tetragonal NbPd2Pt (I4/mmm, No. 139); r2SCAN meta-GGA; V_zz at the Pt nucleus -23.2 ×10²¹ V/m²; electric field gradient asymmetry η at the platinum nucleus 0.00
orthorhombic Sc2AuZn3 (Pmm2, No. 25); r2SCAN meta-GGA; V_zz at the Au nucleus 39.3 ×10²¹ V/m²; electric field gradient asymmetry η at the gold nucleus 0.01; Au NQCC (absolute value) 520 MHz; highest nuclear quadrupole resonance frequency of gold 260 MHz
monoclinic CsHgZnCl5 (C2/c, No. 15); r²SCAN+rVV10; V_zz at the Hg nucleus -24.3 ×10²¹ V/m²; electric field gradient asymmetry η at the mercury nucleus 0.62
orthorhombic Sr4Pt (Cmce, No. 64); r²SCAN+rVV10; V_zz at the Pt nucleus 4.25 ×10²¹ V/m²; electric field gradient asymmetry η at the platinum nucleus 0.39
tetragonal Hg2SeS (I-42d, No. 122); r²SCAN+rVV10; V_zz at the Hg nucleus -3.19 ×10²¹ V/m²; electric field gradient asymmetry η at the mercury nucleus 0.95; Hg NQCC (absolute value) 29.8 MHz; highest nuclear quadrupole resonance frequency of mercury 17.0 MHz
rhombohedral BaMg2Au2Ga2 (R-3m, No. 166); r2SCAN meta-GGA; V_zz at the Au nucleus 17.4 ×10²¹ V/m²; electric field gradient asymmetry η at the gold nucleus 0.00; Au NQCC (absolute value) 230 MHz; highest nuclear quadrupole resonance frequency of gold 115 MHz
orthorhombic Zr3IrS (Cmcm, No. 63); r2SCAN meta-GGA; V_zz at the Ir nucleus 31.8 ×10²¹ V/m²; electric field gradient asymmetry η at the iridium nucleus 0.65; Ir NQCC (absolute value) 626 MHz; highest nuclear quadrupole resonance frequency of iridium 334 MHz
hexagonal YIr6Ge3Si (P-6m2, No. 187); r2SCAN meta-GGA; V_zz at the Si nucleus 0.84 ×10²¹ V/m²
hexagonal Co6AuP4 (P-6m2, No. 187); r2SCAN meta-GGA; V_zz at the Au nucleus 5.54 ×10²¹ V/m²; electric field gradient asymmetry η at the gold nucleus 0.02; Au NQCC (absolute value) 73.3 MHz; highest nuclear quadrupole resonance frequency of gold 36.6 MHz
monoclinic Pd3PtCu (P21/m, No. 11); r2SCAN meta-GGA; V_zz at the Pt nucleus 2.68 ×10²¹ V/m²; electric field gradient asymmetry η at the platinum nucleus 0.70
orthorhombic YAgNpS4 (Imma, No. 74); r²SCAN+rVV10; V_zz at the Ag nucleus -1.04 ×10²¹ V/m²; electric field gradient asymmetry η at the silver nucleus 0.53; V_zz at the Y nucleus 1.53 ×10²¹ V/m²; electric field gradient asymmetry η at the yttrium nucleus 0.71
tetragonal Ta2Nb5Au (I4/mmm, No. 139); r2SCAN meta-GGA; V_zz at the Au nucleus -0.43 ×10²¹ V/m²; electric field gradient asymmetry η at the gold nucleus 0.00
tetragonal MgPd4PtSb (P4/mmm, No. 123); r2SCAN meta-GGA; V_zz at the Pt nucleus -13.0 ×10²¹ V/m²; electric field gradient asymmetry η at the platinum nucleus 0.00
MoSi2-type Au2Al; r2SCAN meta-GGA; V_zz at the Au nucleus -17.4 ×10²¹ V/m²; electric field gradient asymmetry η at the gold nucleus 0.00; Au NQCC (absolute value) 230 MHz; highest nuclear quadrupole resonance frequency of gold 115 MHz
trigonal SrCaPt2Ga2 (P-3m1, No. 164); r2SCAN meta-GGA; V_zz at the Pt nucleus 23.6 ×10²¹ V/m²; electric field gradient asymmetry η at the platinum nucleus 0.00
triclinic C14H20ClIrN2S (P-1, No. 2); r²SCAN+rVV10; V_zz at the Ir nucleus 35.0 ×10²¹ V/m²; electric field gradient asymmetry η at the iridium nucleus 0.65; Ir NQCC (absolute value) 690 MHz; highest nuclear quadrupole resonance frequency of iridium 369 MHz
monoclinic Y2Mg3Au2 (C2/m, No. 12); r2SCAN meta-GGA; V_zz at the Au nucleus -12.9 ×10²¹ V/m²; electric field gradient asymmetry η at the gold nucleus 0.46; Au NQCC (absolute value) 170 MHz; highest nuclear quadrupole resonance frequency of gold 88.2 MHz
cubic Gd16Ir4In4O (F-43m, No. 216); r2SCAN meta-GGA; V_zz at the Ir nucleus 27.4 ×10²¹ V/m²; electric field gradient asymmetry η at the iridium nucleus 0.02; Ir NQCC (absolute value) 540 MHz; highest nuclear quadrupole resonance frequency of iridium 270 MHz
monoclinic Mg3Au2Zn4 (C2/m, No. 12); r2SCAN meta-GGA; V_zz at the Au nucleus 13.7 ×10²¹ V/m²; electric field gradient asymmetry η at the gold nucleus 0.12; Au NQCC (absolute value) 181 MHz; highest nuclear quadrupole resonance frequency of gold 90.6 MHz
monoclinic PtCu5Zn4 (C2/m, No. 12); r2SCAN meta-GGA; V_zz at the Pt nucleus -9.36 ×10²¹ V/m²; electric field gradient asymmetry η at the platinum nucleus 0.43
double perovskite Sr2CuIrO6; r²SCAN+U; V_zz at the Ir nucleus -5.54 ×10²¹ V/m²; electric field gradient asymmetry η at the iridium nucleus 0.08; Ir NQCC (absolute value) 109 MHz; highest nuclear quadrupole resonance frequency of iridium 54.7 MHz
trigonal LiBaIrF6 (P312, No. 149); r2SCAN meta-GGA; V_zz at the Li nucleus 0.008 ×10²¹ V/m²; Li NQCC (absolute value) 0.0077 MHz; highest nuclear quadrupole resonance frequency of lithium 0.0039 MHz
orthorhombic Y3InS (Cmcm, No. 63); r²SCAN+rVV10; V_zz at the In nucleus 14.0 ×10²¹ V/m²; electric field gradient asymmetry η at the indium nucleus 0.47; In NQCC (absolute value) 261 MHz; highest nuclear quadrupole resonance frequency of indium 42.7 MHz; V_zz at the S nucleus 1.46 ×10²¹ V/m²; electric field gradient asymmetry η at the sulfur nucleus 0.57
cubic BaSr3Au4 (Im-3m, No. 229); r2SCAN meta-GGA; V_zz at the Au nucleus 9.06 ×10²¹ V/m²
orthorhombic Y4RhSe2 (Cmcm, No. 63); r²SCAN+rVV10; V_zz at the Rh nucleus -13.1 ×10²¹ V/m²; electric field gradient asymmetry η at the rhodium nucleus 0.66; V_zz at the Se nucleus -1.51 ×10²¹ V/m²; electric field gradient asymmetry η at the selenium nucleus 0.90
orthorhombic CaLaPtAg (Amm2, No. 38); r2SCAN meta-GGA; V_zz at the Pt nucleus -26.0 ×10²¹ V/m²; electric field gradient asymmetry η at the platinum nucleus 0.58
hexagonal Ti3Ni2Au3 (P-62m, No. 189); r2SCAN meta-GGA; V_zz at the Au nucleus 25.6 ×10²¹ V/m²; electric field gradient asymmetry η at the gold nucleus 0.75; Au NQCC (absolute value) 338 MHz; highest nuclear quadrupole resonance frequency of gold 184 MHz
Na2Au2ThTe4 (C2/m); r²SCAN+rVV10; V_zz at the Au nucleus 17.8 ×10²¹ V/m²; electric field gradient asymmetry η at the gold nucleus 0.21
tetragonal BaRuAuP (P4/nmm, No. 129); r2SCAN meta-GGA; V_zz at the Au nucleus 43.6 ×10²¹ V/m²; electric field gradient asymmetry η at the gold nucleus 0.00; Au NQCC (absolute value) 577 MHz; highest nuclear quadrupole resonance frequency of gold 289 MHz
orthorhombic Sc2IrSi (Amm2, No. 38); r2SCAN meta-GGA; V_zz at the Ir nucleus -21.1 ×10²¹ V/m²; electric field gradient asymmetry η at the iridium nucleus 0.76; Ir NQCC (absolute value) 417 MHz; highest nuclear quadrupole resonance frequency of iridium 228 MHz; V_zz at the Si nucleus 0.35 ×10²¹ V/m²; electric field gradient asymmetry η at the silicon nucleus 0.38
tetragonal La3In2 (P4/mbm, No. 127); r2SCAN meta-GGA; V_zz at the In nucleus 4.05 ×10²¹ V/m²; electric field gradient asymmetry η at the indium nucleus 0.21; In NQCC (absolute value) 75.6 MHz; highest nuclear quadrupole resonance frequency of indium 12.6 MHz
tetragonal Hf3RhIr2 (P4/mmm, No. 123); r2SCAN meta-GGA; V_zz at the Ir nucleus -9.80 ×10²¹ V/m²; electric field gradient asymmetry η at the iridium nucleus 0.00; Ir NQCC (absolute value) 193 MHz; highest nuclear quadrupole resonance frequency of iridium 96.7 MHz